First-principles data

Q: What does ωB97M-V//r2SCAN+rVV10 give for the ligand transfer F* + GeCl4 → Cl* + GeFCl3, which hands Cl to a top Zr atom (originally bonded to 6 F) on β-ZrF4(100) (1.54 nm² cell) (remark: r2SCAN+rVV10 missed its lab check on barriers)?
A: The activation barrier relative to the adsorbed state is 0.75 eV, the saddle-point energy relative to the separated reactants is 0.15 eV, the reverse activation energy from the adsorbed products is 0.49 eV and the E_a,overall (largest rise from any state to a later one, incl. desorption) is 0.97 eV.

Q: What does r2SCAN+rVV10 give for adsorbed SiI4 on clean RuAl(110) (coverage 1.00 per nm², reacted: split into SiI (on Ru) and 3 × I (on Ru), 3 I-Si bonds opened) (remark: this method missed its lab check; other products may be lower)?
A: The reactive adsorption energy E_ads vs. gas-phase adsorbate (more negative = stronger binding) is -7.06 eV.

Q: What does rev-vdW-DF2//r2SCAN+rVV10 give for the reaction Cl* + H* → HCl(g) (recombinative desorption) at neighbouring atoms of two dimers in one row (Ge-Cl and Sn-H) on otherwise clean Ge(001)-2×1 (2.56 nm² cell) (remark: r2SCAN+rVV10 missed its lab check on barriers)?
A: The reaction barrier is 0.91 eV, the reverse activation energy from the adsorbed products is 0.14 eV and the E_a,overall incl. desorption (largest energy increase from any state to a later one) is 1.06 eV.

Task: estimate the rev-vdW-DF2 result for the reaction Ru(dmpd)2(g) → Ru(s) + 17/2 C(s) + 11/2 CH4(g) (dmpd: 2,4-dimethylpentadienyl) (remark: this method missed its lab check, putting depositions too far uphill).
Answer: ΔE_rxn (electronic) -5.66 eV, reaction free energy ΔG(T = 200 °C, p_i = 1 bar for each gas) -8.75 eV, reaction free energy ΔG(T = 300 °C, p_i = 1 bar for each gas) -9.32 eV and reaction free energy ΔG(T = 400 °C, p_i = 1 bar for each gas) -9.88 eV

Q: What does HSE06 ΔSCF on r2SCAN+rVV10 geometries give for a C atom (bonded to H and 2 O, and to O of the surface) of intact adsorbed HCOOH on pristine monoclinic ZrO2(-111) (coverage 0.75 per nm²) (remark: not checked against measurements; at best metastable, as a reacted form is lower)?
A: The C 1s core-level binding energy shift ΔE_B referenced to C coordinated by H and 2 O in the free HCOOH molecule is -1.29 eV.

Q: What does r2SCAN give for ZrGa (I41/amd) (r2SCAN structure)?
A: The (ρ₀λ)_a, constant mean free path is 15.5 ×10⁻¹⁶ Ω m², the product of bulk resistivity and electron mean free path for current along c, with constant mean free path is 43.4 ×10⁻¹⁶ Ω m² and the product of bulk resistivity and electron mean free path ρ_0λ (constant λ, conductivity averaged over directions) is 19.7 ×10⁻¹⁶ Ω m².

Q: What does r2SCAN-D4//ωB97X-D3(BJ) give for the dissociation of gaseous Ta(OH)2 into Ta(OH) and OH (remark: not checked against measurements; a ground state's spin is unsure)?
A: The bond dissociation energy (BDE) at 0 K is 6.06 eV.

Q: What does DD-PBE0 on HSE06 geometries give for F on O's site next to a vacancy of Ga in beta-Ga2O3 (C2/m) (charge +1, spin 3/2, on the Ga site with 4 O at a mean 1.84 Å and the O site with 3 Ga at a mean 1.91 Å, about Cs symmetry, nucleus: O with 3 Ga at 2.01 to 2.06 Å, 3.03 Å from the atom with the most spin) (remark: the ground state is unsure)?
A: The ¹⁷O isotropic hyperfine coupling constant is -17.1 MHz, the oxygen-17 anisotropic hyperfine constant b, defined by A∥ = a + 2b is -43.5 MHz, the ¹⁷O quadrupole coupling constant is -14.3 MHz and the atomic spin population (Voronoi partitioning) is 0.871 electrons.

Task: estimate the rev-vdW-DF2 result for the reaction CH3C(CH)CHC(C)CH2* + O* → CH3C(C)CHC(C)CH2* + OH* on the Ru(10-15) surface (remark: not checked against measurements).
Answer: ΔE_rxn (species adsorbed separately) -0.56 eV

Task: estimate the r2SCAN+rVV10 result for Mo on Te's site in free-standing monolayer 2H-MoTe2.
Answer: stable defect charge q (E_F = midgap) 0.00 e

Task: estimate the DD-PBE0 on HSE06 geometries result for N on O's site next to interstitial F in monoclinic HfO2 (P21/c) (charge -1, spin 1/2, on the O site with 3 Hf at a mean 2.08 Å, about C1 symmetry, nucleus: Hf with 7 O at 2.04 to 2.25 Å, 4.37 Å from the atom with the most spin) (remark: this charge is never the stable one).
Answer: atomic spin population (Voronoi partitioning) 0.004 electrons

Q: What does r2SCAN+rVV10 give for a freestanding anatase-phase (I41/amd) TiO2 nanosheet with (001) faces and 6 cation layers (2×2 cell, with 3 × (O replaced by 2 F) on each face per 57 Å² cell) (remark: not checked against measurements)?
A: The mean bond length in cation plane 1 from each surface, averaged over both sides is 1.880 Å, the mean bond length in cation plane 2 from each surface, averaged over both sides is 1.945 Å and the mean bond length in cation plane 3 from each surface, averaged over both sides is 1.944 Å.

Task: estimate the RPBE on rescaled PBEsol geometries result for a free-standing 0.41 nm thick (111) film of CoAl (Pm-3m) (5 atomic layers, both faces Al-terminated) (remark: this method missed its lab check on elements' work functions).
Answer: WF 4.48 eV

Task: estimate the rev-vdW-DF2 result for SiCl4 on the Ti-ended clean TiN(111) slab (coverage 1.08 per nm², reacted: split into SiCl (on Ti) and 3 × Cl (on Ti), 3 Si-Cl bonds opened) (remark: the same calculation in r2SCAN+rVV10 missed its lab check; other products may be lower).
Answer: reactive adsorption energy E_ads vs. gas-phase adsorbate (more negative = stronger binding) -8.37 eV

Q: What does rev-vdW-DF2 give for W(110) with an adlayer of I atoms (1.14 nm² cell)?
A: The mean reaction energy per adsorbate for forming the adlayer from I2(g), at 0.9 nm⁻² is -2.52 eV, the mean reaction energy per adsorbate for forming the adlayer from I2(g), at 1.8 nm⁻² is -2.53 eV, the mean reaction energy per adsorbate for forming the adlayer from I2(g), at 2.6 nm⁻² is -2.52 eV, the mean reaction energy per adsorbate for forming the adlayer from I2(g), at 3.5 nm⁻² is -2.55 eV, the mean reaction energy per adsorbate for forming the adlayer from I2(g), at 4.4 nm⁻² is -2.47 eV and the mean reaction energy per adsorbate for forming the adlayer from I2(g), at 5.3 nm⁻² is -2.40 eV.

Q: What does r2SCAN+rVV10 give for a surface O atom (bonded to H and Si, and to Hf of the adsorbate; 0.2 Å below the adsorbate-free surface's top heavy atom) beside the adsorbed product of the step In-O-H* + HfCl4 → In-O-HfCl3* + HCl (earlier: InMe3 binds at O-H and loses Me as CH4, then H2O replaces the grafted group's Me with OH, releasing CH4 (twice)) on α-cristobalite SiO2 (101) with silanol number α_OH = 4.9 nm⁻² (single silanols) (coverage 0.61 per nm²) (remark: the product may have lower forms)?
A: The interatomic distance between bonded O and H atoms is 0.98 Å, the interatomic distance between bonded O and Si atoms is 1.69 Å and the O–Hf bond length to the adsorbate is 2.27 Å.

Task: estimate the r2SCAN on r2SCAN+rVV10 geometries result for a vacancy on the O sublattice at the 180° ferroelectric domain wall on (010) in polar orthorhombic (Pca2₁) Hf0.5Zr0.5O2 (with the tetragonal pattern reversed and the polar layers in register, which is locally Pbca, cations ordered in planes that alternate along c, charge 0, defect at (0.25, 0.75, 0.25) of the non-polar parent's cell, 3-fold O site, one defect per 53 Å² of wall) (remark: not checked against measurements).
Answer: defect–domain-wall binding energy (positive = attractive) 0.013 eV and defect energy offset between the two domains, magnitude 0.001 eV

Q: What does PBEsol on rescaled r2SCAN geometries give for the Ru-P pair (Ru on Cu's site and P on Cu's site) in Cu (Fm-3m) (108-site supercell) (remark: the same calculation in r2SCAN missed its lab check on indium's pairs in Cu and Ag)?
A: The binding energy (most stable structure identified, positive for attraction and negative for repulsion) is 0.374 eV.

Task: estimate the LC-ωPBE-D3(BJ)/SMD//B3LYP-D4 result for the cleavage of the Ga–Sb bond by HCl in water for the Ga(OH)2(H2O)-SbH2 cluster model of GaSb (3 further explicit waters, etchant at 1 mol/L, its parts already together, a path on which the metal first binds the new group) (remark: this method missed its lab check; includes the metal's uptake of water; the metal may hold too few waters).
Answer: free energy of the product complex with respect to the isolated reactants at 25 °C -34.9 kJ mol⁻¹

Q: What does rev-vdW-DF2 give for an interstitial Si atom located within the sheet of suspended monolayer MoSi2N4 (remark: such values missed their lab check)?
A: The charge-state transition level (2+/+) referenced to the VBM is -0.58 eV, the charge-state transition level (2+/+) under the CBM is 2.35 eV and the charge-state transition energy E(+2/+1) on the absolute vacuum scale is -6.16 eV.

Q: What does r2SCAN-D4//ωB97X-D3(BJ) give for the gas-phase dissociative ionization e⁻ + Te(iPr) → Te⁺ + iPr + 2 e⁻ (remark: not checked against measurements; a structure keeps a stray imaginary mode)?
A: The thermochemical onset at 0 K is 10.93 eV.

Task: estimate the r2SCAN result for a Ga atom (bonded to 4 O; 3.00 Å from the defect) at interstitial H (charge -1; as a hydroxyl; nearest metals Zn at 2.4 Å, In at 2.7 Å, Ga at 3.0 Å, Zn at 3.4 Å and Zn at 4.0 Å) in reduced-density amorphous InGaZnO4 (ρ = 4.75 g cm⁻³) (remark: such values missed their lab check; a learned potential made the glass; metals trap two of the electrons, and in HSE06 such forms are almost never as stable as charge +1; includes a lasting rearrangement of the glass).
Answer: ⁷¹Ga quadrupole coupling C_Q (eQV_zz/h) -22.7 MHz and asymmetry parameter η of the electric field gradient tensor 0.65

Q: What does PBE0-D3(BJ) give for the gas-phase reaction InH3 + H2O → InH2(OH) + H2 (remark: not checked against measurements)?
A: The enthalpy of reaction at 298 K is -20.8 kJ mol⁻¹ and the reaction entropy change at 298 K, 1 bar is -11 J/(mol K).

Q: What does ωB97M-V/SMD//B3LYP-D4 with no outer waters give for the [Ru(C6H4NO2)(H2O)4]²⁺ complex in water (octahedral, doublet, ligand bound by 1 carboxyl O and 1 ring N; ligand, in any protonation state: picolinate)?
A: The Ru–O(carboxyl) Wiberg bond index is 0.55, the Wiberg bond order between ruthenium and the coordinated ring nitrogen is 0.48, the lowest Wiberg index between ruthenium and an aqua ligand is 0.27 and the max. WBI(Ru–OH2) is 0.39.